{"formula": "the gas-phase dissociative ionization e⁻ + TaF(NH2) → TaF⁺ + NH2 + 2 e⁻", "xc": "B2GP-PLYP-D3(BJ)//ωB97X-D3(BJ)", "remark": "not checked against measurements; a ground state's spin is unsure; spin-contaminated", "thermochemical onset at 0 K [eV]": 12.14}